amorphous In-Zn oxide (In:Zn = 1:2), In atom (bonded to 6 O; 3.58 Å from the defect) at an O vacancy (charge 0; the missing O was bonded to 2 In and 2 Zn; nearest metals In at 1.5 Å, Zn at 1.9 Å, In at 2.6 Å, Zn at 3.0 Å and Zn at 3.0 Å) / DFT (r2SCAN) (remark: not checked against measurements; a learned potential made the glass; with the core hole its sign may differ) / ΔEB(In 1s, initial state) with respect to the pristine-film In average 0.23 eV / initial-state chemical shift of the In 1s XPS binding energy from the same atom's defect-free value 0.09 eV
clean Ru(0001), C atom (in C9H15Pt; bonded to 3 C and Pt) of the adsorbed product of the step Pt(MeCp)Me3 → C9H15Pt* + H* (Pt(MeCp)Me3 dissociates at a C-H bond of the ring's methyl), coverage 0.99 per nm² / r²SCAN+rVV10 (remark: the product may have lower forms) / min. C-C bond distance 1.45 Å / maximum bond distance r_max(C–C) 1.46 Å / length of the C–Pt bond 2.48 Å / vertical distance above the highest heavy atom of the adsorbate-free surface 2.2 Å
H3PO4-facilitated splitting of the Si–N linkage of Si(NH2)2(OH)-N(SiH3)2 (a molecular model of silicon nitride) by water in aqueous media, 3 further explicit waters, etchant at 1 mol/L, associative path / r²SCAN-D4/SMD//B3LYP-D4 (remark: this method missed its lab check; the change with temperature is unreliable; probably overstates the barrier, as another protonated group would leave first; ωB97M-V's Si-N barriers are far below those from measured etch rates) / log₁₀(k_TST/s⁻¹) per bond (80 °C, [etchant] = 1 M) 4.4 / log₁₀(k_TST/s⁻¹) per bond (160 °C, [etchant] = 1 M) 6.0
amorphous ternary oxide containing gallium and zinc in a mole ratio of 1 to 1, O atom (neighbours Ga at 1.83 Å (which has 4 O), Ga at 1.85 Å (4 O), Zn at 1.99 Å (4 O); 2.5 Å from the defect) at interstitial H (charge -1; as H on metal; nearest metals Zn at 1.6 Å, Zn at 1.9 Å, Ga at 2.2 Å, Ga at 3.0 Å and Ga at 3.1 Å) / LAK on r²SCAN geometries (remark: such values missed their lab check; a learned potential made the glass; usually not the lowest form at this charge) / electric quadrupole coupling constant C_Q of the O-17 nucleus 5.09 MHz / asymmetry ηQ of the quadrupole coupling tensor 0.58
hydroxylated m-ZrO2(-111) surface (4.5 bridging OH/nm²), reaction O-H* + HfCl4 → O-HfCl3* + HCl, 1.33 nm² cell / HSE06-D3(BJ)//r²SCAN+rVV10 (remark: r2SCAN+rVV10 missed its lab check on barriers; a higher saddle may lie on the way; an unconfirmed saddle; includes a rearrangement of the surface; the saddle covers only part of the step; the saddle may be that of another motion) / reaction barrier from the adsorbed state 1.07 eV
Bi substituting for Sn in free-standing monolayer 1T-SnSe2 / hybrid DFT (HSE06) (remark: a lower bound, as the guest's own compounds aren't counted; not checked against measurements) / E_form (neutral, Sn-rich, solid Bi reservoir) 1.16 eV / E_form (neutral, Se-rich, solid Bi reservoir) -0.06 eV
diamond cubic Si in Fd-3m, interstitial Li, charge +1, atom: Si with 4 Si at 2.34 to 2.40 Å and 1 Li at 2.44 Å, 2.4 Å from the defect / PBEsol ΔSCF on r²SCAN geometries (remark: such values missed their lab check; one k-point can split like atoms by about 0.3 eV; the frozen core may make Si's shifts 10 to 20% too large) / Si 2p core-level shift relative to the perfect crystal 0.46 eV
Si–N bond cleavage by aqueous HF2⁻ in the silicon nitride cluster model Si(NH2)(OH)2-NH2, 3 further explicit waters, etchant at 1 mol/L, associative path / PBE0-D3(BJ)/SMD//B3LYP-D4 (remark: this method missed its lab check; ωB97M-V's Si-N barriers are far below those from measured etch rates) / largest free energy barrier at 25 °C measured from the reactants or any preceding minimum 43.6 kJ/mol / log₁₀(k_TST/s⁻¹) per bond (25 °C, [etchant] = 1 M) 5.2